Computed values

Compound; Space group; Theory; Average volume per atom [A^3/atom]
AlGa₂InO₆; C2/c; PBEsol; 11.0